Computed values

Calculations on Au(111) [Fm-3m] on a 4H SiC(11-20) substrate, coincidence cell 2 with r2SCAN+rVV10 (remark: this method failed a lab check: work of separation) yield a work of interfacial separation of 2.14 J/m².